Calculated properties

PBEsol on rescaled r2SCAN geometries run on WSi₂ [I4/mmm], point defect Sᵢ, in 1 bar H₂S + 1 bar H₂, provided no compound precipitates (remark: not checked against measurements) finished: log10 of the solubility in S atoms per host atom (100 °C) = -93.4, log10 of the solubility in S atoms per host atom (400 °C) = -53.1, log10 of the solubility in S atoms per host atom (800 °C) = -34.3
DFT-r2SCAN run on Ta [P4₂/mnm], point defect Sᵢ, S₂ partial pressure of 1 bar, provided no compound precipitates (remark: not checked against measurements; beyond the dilute limit, so only a formal value) finished: log10 of the solubility in S atoms per host atom (100 °C) = 10.4, log10 of the solubility in S atoms per host atom (400 °C) = 3.2, log10 of the solubility in S atoms per host atom (800 °C) = 0.0
PBEsol on rescaled r2SCAN geometries run on MoN [Pnma], point defect Sᵢ, S kicks out one N and occupies its site, S₂ partial pressure of 1 bar, neglecting compound formation (remark: not checked against measurements; the defect's cell may have distorted, which slightly raises its energy; the small cell strains the interstitial, raising its energy) finished: log10 of the solubility in S atoms per host atom (100 °C) = -51.6, log10 of the solubility in S atoms per host atom (400 °C) = -31.0, log10 of the solubility in S atoms per host atom (800 °C) = -21.3
RPBE on rescaled r2SCAN geometries run on Ti₂N [P4₂/mnm], point defect Sᵢ, kick-out configuration with S on the N site, in equilibrium with 1 bar H₂S and 1 bar H₂, provided no compound precipitates (remark: not checked against measurements; the lowest interstitial has a host atom off its site, which may take a high barrier to reach; in the undisturbed crystal it would dissolve less, bind to vacancies more strongly and perhaps move faster) finished: log10 of the solubility in S atoms per host atom (100 °C) = -8.9, log10 of the solubility in S atoms per host atom (400 °C) = -6.1, log10 of the solubility in S atoms per host atom (800 °C) = -4.7